Crystal	Space group	Method	Result
tetragonal NiHf4P	P4/mcc, tetragonal	DFT-r2SCAN	bulk modulus 147 GPa
tetragonal ZnNi9Zr2	P4/mmm, tetragonal	DFT-r2SCAN	colour CIELAB (L*) 83; colour CIELAB (a*) 2; colour CIELAB (b*) 1; colour CIELAB (C*) 2
monoclinic NpSe2S	P2_1/m, monoclinic	r2SCAN+rVV10	mean electron effective mass 8.80 electron masses
FeCrV4O12	C2	r2SCAN+U	electron density of states mass 3.8 m_e; effective density of conduction states at 300 K 1.9e+20 per cm³; distance to the next conduction band of its spin 0.13 eV; distance to the conduction bottom of the other spin 0.64 eV; hole mass 11 m_e; hole density of states mass 7.6 m_e